Relaxed structures from a DFT study of a Si vacancy near the interface of SiO2 on Si(001) (model 3)

They can include metastable forms and reference structures, such as a clean host or a free molecule. Learned potentials proposed many of the starting structures, and made any amorphous part.

A periodic cell (H12O138Si265, charge +2), relaxed in HSE06:
415
Lattice="10.8886 10.8886 0 -10.8886 10.8886 0 0.5359 0.1607 30.0152" pbc="T T T"
O 2.81 8.112 0.165
O -8.064 8.183 0.17
O -2.589 2.691 0.253
O -2.494 13.531 0.268
Si 4.218 8.812 0.384
Si 1.599 7.012 0.635
Si -6.954 9.316 0.633
Si -6.482 14.982 0.632
Si 4.291 14.993 0.644
Si 1.669 17.985 0.613
Si -3.439 7.402 0.736
Si -1.728 9.125 0.748
Si -9.603 12.153 0.71
Si -1.703 19.973 0.743
Si -1.461 3.755 0.827
Si -3.614 12.426 0.77
Si 7.258 12.421 0.769
Si -1.315 14.534 0.814
Si -3.32 18.176 0.78
H 2.868 11.819 1.096
Si 1.429 11.505 1.341
Si 2.808 5.366 1.863
Si -2.57 5.531 1.927
Si -5.303 8.216 1.943
Si 2.817 16.329 1.901
Si 5.689 8.051 2.04
Si 0.048 8.177 1.978
Si -8.06 10.917 1.977
Si -5.195 13.646 2.043
Si 5.677 13.676 2.006
Si -2.459 16.302 1.988
Si 0.114 19.092 1.985
Si -2.584 10.84 2.128
Si 8.334 10.834 2.082
Si 0.046 2.605 2.167
Si 0.189 13.367 2.189
Si 1.336 9.758 3.135
Si 1.472 4.067 3.336
Si 4.163 6.744 3.284
Si -6.657 6.785 3.278
Si -6.656 12.274 3.32
Si 1.485 14.974 3.324
Si -3.899 4.196 3.389
Si -1.205 6.772 3.385
Si -9.423 9.571 3.357
Si -4.052 9.564 3.419
Si 6.878 9.583 3.395
Si -3.917 15.058 3.389
Si -1.148 17.665 3.379
Si -1.286 12.199 3.541
Si 9.642 12.15 3.521
Si 4.494 12.558 3.644
Si 2.815 8.309 4.493
Si -2.587 2.754 4.735
Si 0.161 5.443 4.729
Si -5.328 5.482 4.723
Si -8.031 8.162 4.653
Si -2.622 8.165 4.696
Si -8.03 13.619 4.693
Si -5.342 16.361 4.724
Si -2.602 19.034 4.689
Si -5.362 10.934 4.766
Si 0.095 10.854 4.806
Si 5.568 10.886 4.814
Si -2.627 13.656 4.774
Si 2.8 13.659 4.762
Si 0.164 16.31 4.758
Si 0.15 21.732 4.822
Si 1.516 6.901 5.977
Si -1.203 4.089 6.095
Si -3.96 6.827 6.093
Si -6.715 9.528 6.069
Si -1.276 9.495 6.114
Si 4.138 9.524 6.058
Si 1.469 12.239 6.111
Si -9.384 12.264 6.093
Si -3.988 12.287 6.111
Si 6.95 12.322 6.127
Si -6.69 14.988 6.071
Si -1.222 14.97 6.109
Si 4.245 15.009 6.11
Si -3.972 17.714 6.078
Si 1.526 17.701 6.067
Si -1.255 20.379 6.103
Si -2.592 5.442 7.428
Si 2.851 5.514 7.389
Si -5.335 8.192 7.44
Si 0.127 8.155 7.42
Si 5.542 8.19 7.424
Si -8.053 10.888 7.446
Si -2.616 10.907 7.45
Si -2.601 16.338 7.433
Si 0.128 19.026 7.435
Si 0.139 2.724 7.457
Si 2.828 10.891 7.454
Si 8.297 10.891 7.454
Si -5.337 13.645 7.455
Si 0.121 13.607 7.474
Si 5.565 13.635 7.476
Si 2.852 16.355 7.466
Si 1.503 4.121 8.767
Si -1.219 6.79 8.781
Si 4.206 6.829 8.808
Si 1.46 9.523 8.797
Si -3.984 9.557 8.806
Si 6.895 9.559 8.795
Si -1.251 12.249 8.831
Si -6.696 12.27 8.78
Si 4.192 12.264 8.79
Si 9.654 12.261 8.824
Si -3.955 14.988 8.806
Si 1.497 14.969 8.808
Si 6.951 14.99 8.819
Si -1.229 17.678 8.79
Si 4.224 17.715 8.827
Si 1.466 20.413 8.792
Si 2.863 2.754 10.141
Si 0.135 5.435 10.146
Si -2.602 8.159 10.107
Si 8.278 8.16 10.107
Si 5.585 5.464 10.161
Si 2.832 8.19 10.17
Si -5.35 10.94 10.152
Si 0.12 10.88 10.173
Si 5.54 10.936 10.157
Si -2.611 13.626 10.189
Si 2.865 13.621 10.171
Si 8.287 13.62 10.194
Si 0.128 16.319 10.155
Si 5.594 16.347 10.176
Si 2.829 19.075 10.172
Si 0.124 21.766 10.168
Si 1.512 1.37 11.488
Si -1.215 4.096 11.533
Si 4.237 4.096 11.52
Si -3.926 6.822 11.521
Si 1.495 6.779 11.513
Si 6.952 6.821 11.515
Si -1.27 9.498 11.484
Si 9.616 9.501 11.48
Si -6.707 9.593 11.509
Si 4.179 9.591 11.514
Si 1.51 12.242 11.508
Si -4.02 12.293 11.542
Si 6.87 12.292 11.546
Si -1.223 14.981 11.536
Si 4.241 14.98 11.531
Si 1.493 17.663 11.515
Si 0.166 2.712 12.841
Si 0.066 8.096 12.826
Si -5.317 8.226 12.801
Si 5.57 8.225 12.803
Si -2.68 10.846 12.798
Si 8.209 10.843 12.8
Si 0.162 13.599 12.846
Si 0.065 18.985 12.824
Si -2.572 5.458 12.907
Si 2.904 5.454 12.881
Si -8.047 10.936 12.925
Si 2.843 10.929 12.94
Si -2.578 16.349 12.904
Si 2.903 16.339 12.888
Si -5.337 13.672 12.976
Si 5.553 13.667 12.987
Si 9.599 12.205 14.046
Si 1.429 9.444 14.122
Si -1.292 12.204 14.052
Si 1.434 20.336 14.114
Si 1.557 4.055 14.208
Si 4.275 6.893 14.191
Si -4.011 9.529 14.239
Si 6.878 9.525 14.239
Si 1.556 14.937 14.214
Si 4.277 17.783 14.192
Si -1.234 6.796 14.316
Si -3.929 15.057 14.327
Si 6.964 15.055 14.33
Si -1.236 17.685 14.313
Si -6.698 12.304 14.363
Si 4.188 12.3 14.376
Si -0.013 10.758 15.379
Si 10.88 10.76 15.371
Si 2.816 8.179 15.509
Si -2.513 13.569 15.504
Si 8.379 13.565 15.502
Si 2.823 19.076 15.511
Si 0.211 5.391 15.565
Si -5.131 5.766 15.644
Si 5.761 5.77 15.645
Si -2.645 8.193 15.629
Si 8.245 8.192 15.631
Si 0.211 16.28 15.562
Si 3.034 2.977 15.743
Si -5.313 10.909 15.659
Si 5.575 10.9 15.662
Si 3.024 13.858 15.761
O 1.054 0.894 16.082
O 1.042 11.778 16.105
Si -0.783 3.651 16.754
Si -0.788 14.545 16.756
Si 4.209 4.635 16.854
Si 1.783 6.566 16.867
Si -6.876 9.641 16.889
Si 4.004 9.63 16.883
Si -1.503 9.76 16.886
Si 9.392 9.761 16.882
Si 7.262 12.047 16.895
Si -3.629 12.053 16.9
Si 4.207 15.52 16.857
Si 1.784 17.457 16.861
Si 0.816 2.016 17.226
O 2.329 2.613 17.23
Si 0.799 12.902 17.247
O 2.314 13.498 17.247
Si -3.986 7.137 17.252
Si 6.907 7.135 17.257
O 3.003 5.613 17.4
O -2.552 10.918 17.402
O 8.342 10.917 17.401
O 3.003 16.504 17.397
H -7.795 10.579 17.588
H 3.09 10.568 17.587
H -1.201 4.046 18.109
O -5.882 14.903 18.126
H -1.212 14.948 18.107
O 5.008 14.908 18.132
O 1.058 7.219 18.166
O -0.91 8.996 18.207
O -4.143 12.905 18.19
O 6.745 12.905 18.179
O 1.055 18.102 18.161
O -0.908 19.884 18.203
Si 5.373 8.539 18.389
Si -5.501 8.554 18.397
O 0.306 1.235 18.544
O 0.269 12.125 18.562
O -3.34 4.463 18.887
O -1.334 6.446 18.932
Si -0.278 7.685 18.93
Si -4.589 14.302 18.871
Si 6.306 14.301 18.865
O -3.346 15.352 18.897
O -1.337 17.336 18.939
Si -0.278 18.572 18.926
Si -2.903 6.022 19.12
Si -2.905 16.909 19.134
O 5.975 9.826 19.233
O -4.874 9.819 19.258
O -6.108 7.531 19.535
O 4.789 7.516 19.54
Si 0.039 1.238 20.133
Si 0.029 12.125 20.158
O 0.159 8.13 20.42
O -5.053 14.013 20.372
O 5.852 14 20.368
O 0.164 19.019 20.413
O 9.34 12.067 20.5
O -1.547 12.074 20.575
O 0.682 2.599 20.682
O -3.158 6.311 20.711
Si -5.207 10.396 20.742
Si 5.655 10.4 20.719
O -10.183 10.771 20.732
O 0.703 10.767 20.746
O 0.685 13.489 20.682
O -3.152 17.188 20.73
O -6.197 11.668 20.762
O 4.671 11.675 20.767
O 3.273 13.852 21.01
Si -6.303 7.668 21.143
Si 4.591 7.663 21.147
O -7.62 13.825 21.055
Si -6.152 13.214 21.238
Si 4.73 13.226 21.224
O 1.611 4.948 21.44
Si 0.053 9.424 21.383
O -3.831 10.886 21.41
O 7.048 10.885 21.351
O 1.605 15.844 21.426
Si 0.051 20.319 21.366
O 3.073 7.239 21.496
O 4.934 9.2 21.543
O 3.065 18.139 21.49
Si 1.792 3.327 21.589
O -5.946 9.198 21.553
O -1.523 9.69 21.647
O 9.359 9.698 21.611
Si 8.605 11.126 21.604
Si 1.801 14.225 21.572
Si -2.272 11.121 21.678
O -5.34 6.688 21.982
O 5.56 6.699 21.999
Si -3.849 6.106 22.165
Si -3.845 16.988 22.184
Si 2.364 6.059 22.339
Si 2.355 16.955 22.327
O -3.886 4.551 22.633
O -3.891 15.434 22.656
O 0.786 9.136 22.785
O -5.626 13.377 22.763
O 5.231 13.41 22.756
O 0.777 20.04 22.77
O 8.76 11.816 23.05
O 1.512 2.799 23.086
O 3.511 5.231 23.128
O -2.097 11.774 23.142
O 1.552 13.683 23.069
O 3.499 16.127 23.119
O -3.126 6.945 23.35
O 1.38 17.588 23.441
O -3.119 17.817 23.378
O 1.401 6.694 23.463
Si -4.65 14.355 23.605
Si 6.226 14.38 23.587
H 1.972 3.201 23.826
H 2.019 14.081 23.807
Si 0.69 8.05 23.969
Si 0.693 18.953 23.952
O -0.827 7.691 24.307
O -0.825 18.612 24.309
O 7.23 13.436 24.43
Si 8.102 12.079 24.484
O -3.632 13.433 24.455
Si -2.784 12.06 24.566
Si 3.946 15.978 24.648
Si 3.945 5.069 24.658
Si -2.288 7.198 24.707
O -5.537 15.184 24.681
O 5.368 15.229 24.67
Si -2.268 18.089 24.723
O 7.185 10.795 24.919
O -3.73 10.792 24.968
O 2.755 4.176 25.315
O 1.372 8.639 25.297
O 2.79 15.041 25.303
O 4.05 17.421 25.347
O 1.398 19.542 25.264
O 4.083 6.511 25.361
O -2.193 5.799 25.54
O 9.319 12.292 25.525
O -2.139 16.703 25.572
O -2.919 8.356 25.659
O 7.976 8.363 25.672
O 5.461 8.785 25.7
O -1.607 12.264 25.669
O -5.437 8.773 25.77
H 2.895 10.59 25.821
Si -4.004 9.524 25.943
Si 6.889 9.539 25.893
H -8.006 10.597 25.914
O 0.715 13.613 26.09
O 0.76 2.655 26.163
Si -6.352 7.611 26.445
Si 4.564 7.63 26.411
Si -8.716 9.428 26.442
Si 2.196 9.448 26.419
Si -0.732 2.204 26.634
Si 2.029 3.545 26.606
Si 1.999 14.456 26.573
Si -0.71 13.115 26.701
O -1.532 3.577 26.982
Si -1.956 5.146 26.995
O 3.287 8.394 27.048
Si -1.917 16.06 27.037
O -7.644 8.361 27.07
O -1.523 14.484 27.055
O 6.872 10.184 27.404
O -7.778 13.5 27.357
O 2.999 13.471 27.375
O -5.61 15.037 27.437
O -3.964 10.146 27.451
O 5.224 14.947 27.485
O 1.607 15.706 27.512
O 1.595 4.766 27.564
O -5.527 6.755 27.563
O 5.403 6.844 27.575
O 1.214 9.995 27.586
O 1.112 20.829 27.564
O -0.761 5.989 27.732
O -3.333 5.27 27.831
O -5.508 12.329 27.756
O -0.735 16.9 27.792
O 10.348 12.048 27.871
O 5.222 12.282 27.89
O -3.298 16.233 27.857
O -0.336 12.15 27.97
Si -6.324 13.695 28.019
Si 4.419 13.675 28.093
Si -4.877 16.322 28.111
Si 5.977 16.252 28.112
Si 0.544 5.482 28.546
Si -4.732 11.107 28.497
Si 6.133 11.102 28.492
Si 11.032 10.747 28.565
Si 0.598 16.39 28.559
Si 0.346 10.835 28.653
O 9.928 9.716 29.185
O 1.347 6.67 29.307
H -3.213 7.298 29.329
O -0.807 9.867 29.267
O 5.13 10.086 29.341
O -5.79 10.2 29.325
O 1.4 17.571 29.318
H -3.183 18.154 29.382
O -3.664 11.802 29.487
O 7.181 11.777 29.502
O 0.023 4.397 29.614
O -6.48 13.993 29.607
O 0.124 15.261 29.61
H 2.362 2.357 29.737
O 5.736 5.366 29.719
O 4.158 14.028 29.66
O 5.728 16.162 29.723
O -9.952 11.215 29.893
O 1.312 11.228 29.913
